Q: What does r²SCAN+rVV10 give for the band of the bend of SiH bonded to three Si (2 modes per cell) beside the reacting site before the step SnH4(g) → SnH3* + H* (at two bonded surface atoms (bare Si and bare Si)) on otherwise hydrogen-covered silicon (110) face (1.3 nm² surface cell)?
A: The harmonic band position averaged over modes with intensities as weights is 626 1/cm and the harmonic frequency with H replaced by D is 469 1/cm.

Q: What does r²SCAN+rVV10 give for the band of the scissor of NH2 bonded to Si (one mode per cell) at the reacting site before the step N-H* + SiHCl3 → N-SiHCl2* + HCl on β-Si3N4(0001) with NH2 and NH coverages of 6.0 and 6.0 nm⁻² (1.5 nm² surface cell) (remark: such values missed their lab check in r2SCAN+rVV10)?
A: The harmonic frequency ω is 1528 1/cm and the harmonic frequency with H replaced by D is 1146 1/cm.

Q: What does r²SCAN give for substitutional B on the Ga site next to a F interstitial in GaN (charge -1, C3v symmetry, local vibrational mode: the 2nd highest of 7)?
A: The harmonic frequency ω is 829 1/cm, the harmonic vibrational frequency with the defect's ¹¹B replaced by ¹⁰B is 833 1/cm and the harmonic vibrational frequency with one ¹⁴N atom 2.16 Å from the defect's F replaced by ¹⁵N is 823 1/cm.

Task: estimate the r²SCAN result for a H interstitial next to a native O interstitial in hexagonal La2O3 in P-3m1 (charge +1, at a 6-fold site of O, C1 symmetry, local vibrational mode: the 2nd highest of 4, a bend or wag of H across its bond to O).
Answer: harmonic frequency ω 1131 1/cm and harmonic LVM frequency ω after D-for-H substitution at the defect 804 1/cm

Task: estimate the r²SCAN+rVV10 result for the band of the C-C stretch of CH bonded to two C and Ru (the higher in wavenumber of 2 such; 2 modes per cell) at the reacting site after the step RuCp2 → Ru(C5H5)* + C5H5* on clean Cu(111) (0.9 nm² surface cell) (remark: such values missed their lab check in r2SCAN+rVV10; the product may have lower forms).
Answer: harmonic band position averaged over modes with intensities as weights 1370 1/cm and harmonic frequency with H replaced by D 1337 1/cm

Q: What does rev-vdW-DF2 give for the band of the rock of CH2 bonded to O and Ru (mixed with the twist of CH2 bonded to O and Ru; one mode per cell) at the reacting site after the step OMe* → H2C=O* + H* (earlier: OMe is adsorbed alone) on bare Ru(0001) (1.0 nm² cell) (remark: such values missed their lab check in r2SCAN+rVV10; the product may have lower forms)?
A: The harmonic frequency ω is 623 1/cm.

Q: What does GGA-PBEsol give for N on Se's site in 2H-WSe2 in P63/mmc (2H polytype, at the measured lattice, charge -1, C3v symmetry, local vibrational mode: the 2nd highest of 3, mainly a stretch of W-N, degenerate)?
A: The harmonic frequency ω is 559 1/cm.

Task: estimate the r²SCAN+rVV10 result for the band of the wag of CH2 bonded to C and Ir (mixed with the rock of CH3 bonded to C; one mode per cell) at the reacting site before the step ZnEt* → Zn* + Et* (earlier: ZnEt2 dissociates at its bond to Et) on clean Ir(111) (1.0 nm² surface cell) (remark: such values missed their lab check in r2SCAN+rVV10; noisy force constants).
Answer: harmonic frequency ω 1161 1/cm and harmonic frequency with H replaced by D 930 1/cm

Q: What does GGA-PBEsol give for the band of the antisymmetric C-H stretch of CH2 bonded to C and Zn (mixed with the antisymmetric C-H stretch of CH3 bonded to C; one mode per cell) at the reacting site after the step ZnEt2 → ZnEt* + Et* on clean Mo(110) (1.1 nm² surface cell) (remark: such values missed their lab check in r2SCAN+rVV10; the product may have lower forms)?
A: The harmonic frequency ω is 2991 1/cm.

Q: What does rev-vdW-DF2 give for the band of the Si-O stretch of OH bonded to Si (mixed with the motion of the slab's own bonds; the lower in wavenumber of 2 such; 2 modes per cell) at the reacting site before the step O-HfCl3* + O → O-HfOCl2* + Cl (earlier: HfCl4 binds at O-H and loses Cl as HCl) on alpha-cristobalite SiO2 (101) surface carrying 4.9 × 10¹⁴ single silanols/cm² (1.6 nm² surface cell) (remark: such values missed their lab check in r2SCAN+rVV10)?
A: The harmonic band position averaged over modes with intensities as weights is 892 1/cm.

Q: What does r²SCAN give for Be on Al's site in α-Al2O3 in R-3c (charge +2, C3 symmetry, local vibrational mode: the only one, 2-fold degenerate) (remark: its lab check passed, but had no case like this; the ground state's spin is unsure; may lie within the host's longitudinal optical band)?
A: The harmonic frequency ω is 914 1/cm and the harmonic vibrational frequency ω calculated with the smaller number of displacements used for comparing DFT functionals is 916 1/cm.

Q: What does r²SCAN give for substitutional Si on the Ge site next to substitutional Si on the Ge site in alpha-quartz GeO2 (charge 0, C1 symmetry, local vibrational mode: the 6th highest of 16) (remark: its lab check passed, but had no case like this; may lie within the host's longitudinal optical band)?
A: The harmonic frequency ω is 1015 1/cm and the harmonic LVM frequency (²⁸Si → ³⁰Si at both defect Si atoms) is 1009 1/cm.

Q: What does rev-vdW-DF2 give for the band of the antisymmetric deformation of CH3 bonded to Si (6 modes per cell) at the reacting site after the step S-H* + SiMe3(NMe2) → S-SiMe3* + HNMe2 on Ge(100)-(2×1) with 0.5 ML SH and 0.5 ML H (one of each on every dimer, SH all on one side of the row) (1.3 nm² surface cell) (remark: the product may have lower forms)?
A: The harmonic band position averaged over modes with intensities as weights is 1395 1/cm.

Task: estimate the PBEsol at r²SCAN's lattice result for substitutional Si on the Hf site next to a native O interstitial in HfO2 in Pca2_1 (charge -2, at a 3-fold site of O, C1 symmetry, local vibrational mode: the 2nd highest of 3 found about its light atoms, mostly of atoms other than the defect's Si and O) (remark: its lab check passed, but had no case like this; may lie within the host's longitudinal optical band).
Answer: harmonic frequency ω 809 1/cm

Task: estimate the GGA-PBEsol result for the band of the symmetric Hf-O stretch of O bonded to Hf and Zr (mixed with the Zr-O stretch of O bonded to Hf and Zr; antisymmetric Zr-O stretch of O bonded to Hf and three Zr; one mode per cell) at the reacting site after the step O-H* + O-HfCl3* → (O)2HfCl2* + HCl (earlier: HfCl4 binds at O-H and loses Cl as HCl) on hydroxylated m-ZrO2(-111) (4.5 μ-OH per nm²) (1.3 nm² surface cell) (remark: such values missed their lab check in r2SCAN+rVV10; the product may have lower forms).
Answer: harmonic frequency ω 601 1/cm

Task: estimate the r²SCAN+rVV10 result for the band of the umbrella of CH3 bonded to N (6 modes per cell) at the reacting site after the step O-H* + Hf(NMe2)4 → O-Hf(NMe2)3* + HNMe2 on Si0.5Ge0.5(100) surface with OH on the dimer Si and H on the dimer Ge, in a zigzag pattern along each row (1.2 nm² surface cell) (remark: one random arrangement of the alloy; the product may have lower forms).
Answer: harmonic band position averaged over modes with intensities as weights 1450 1/cm and harmonic frequency with H replaced by D 1100 1/cm

Task: estimate the r²SCAN result for substitutional W on the In site next to a native O interstitial in bixbyite In2O3 in Ia-3 (charge +3, C1 symmetry, local vibrational mode: the only one found about its light atoms, mainly a stretch of O-O) (remark: its lab check passed, but had no case like this).
Answer: harmonic frequency ω 920 1/cm, harmonic LVM frequency with the defect's ¹⁶O replaced by ¹⁸O 896 1/cm and harmonic wavenumber ν̃ with oxygen-18 substituted for one oxygen-16 atom at a distance of 1.46 Å from the defect's oxygen 895 1/cm

Q: What does rev-vdW-DF2 give for the band of the symmetric C-H stretch of CH3 bonded to two Zn (one mode per cell) at the reacting site after the step AlMe2* → AlMe* + Me* (earlier: AlMe3 monomer dissociates at its bond to Me) on bare a-InGaZnO4 (1.2 nm² surface cell) (remark: such values missed their lab check in r2SCAN+rVV10; one small patch, and a learned potential made the glass; the product may have lower forms)?
A: The harmonic frequency ω is 2907 1/cm.

Q: What does RPBE at r²SCAN's lattice give for substitutional N on the As site next to an As monovacancy in GaAs (charge +3, Cs symmetry, local vibrational mode: the 3rd highest of 3)?
A: The ω_harm (64-site cell, 1 k-point) is 392 1/cm.

Q: What does r²SCAN give for substitutional C on the As site next to substitutional O on the As site in AlAs (charge 0, Cs symmetry, local vibrational mode: the 3rd highest of 12 found about its light atoms, mainly a stretch of Al-C) (remark: further local modes may be missing)?
A: The harmonic frequency ω is 575 1/cm, the ω_harm (64-site cell, 1 k-point) is 581 1/cm and the harmonic wavenumber ν̃ with the defect's carbon-12 atom replaced by carbon-13 is 557 1/cm.

Task: estimate the r²SCAN result for N on O's site next to a vacancy of Y in cubic Y2O3 in Ia-3 (charge +2, C1 symmetry, local vibrational mode: the 2nd highest of 3, an asymmetric O-N-O stretch) (remark: its lab check passed, but had no case like this).
Answer: harmonic frequency ω 1226 1/cm, harmonic LVM frequency (defect nitrogen as ¹⁵N instead of ¹⁴N) 1200 1/cm and harmonic vibrational frequency with ¹⁸O substituted for ¹⁶O at an O site 1.27 Å from the defect N atom 1207 1/cm

Task: estimate the r²SCAN result for a H interstitial next to a H interstitial in fluorite CaF2 (charge 0, D3d symmetry, local vibrational mode: the 2nd highest of 3, mainly a rattling of the whole H2 molecule, 2-fold degenerate).
Answer: harmonic frequency ω 721 1/cm, harmonic vibrational frequency ω calculated with the smaller number of displacements used for comparing DFT functionals 727 1/cm and wavenumber ν̃ in the harmonic approximation for ²H on both H sites of the defect 524 1/cm

Q: What does HSE06 at r²SCAN's lattice give for substitutional Al on the Hf site next to substitutional C on the O site in ordered Hf0.5Zr0.5O2 in Pc (polar orthorhombic phase, Hf and Zr in alternate (001) planes, charge +3, at a 3-fold site of O, C1 symmetry, local vibrational mode: the 3rd highest of 3) (remark: its lab check passed, but had no case like this; may lie within the host's longitudinal optical band)?
A: The harmonic frequency ω is 824 1/cm.

Task: estimate the RPBE at r²SCAN's lattice result for Cu on Zn's site next to Si on Zn's site in wurtzite ZnO in P63mc (charge +2, C1 symmetry, local vibrational mode: the highest of 4, mainly a stretch of O-Si) (remark: its lab check passed, but had no case like this).
Answer: harmonic frequency ω 874 1/cm

Q: What does r²SCAN give for Be on In's site next to a vacancy of P in zinc-blende InP in F-43m (charge +2, C3v symmetry, further mode above the host's phonon bands: the 2nd highest of 2 calculated, largest on a P with 4 In as neighbours) (remark: the defect has a further local mode, which wasn't calculated; further local modes may be missing)?
A: The harmonic frequency ω is 355 1/cm.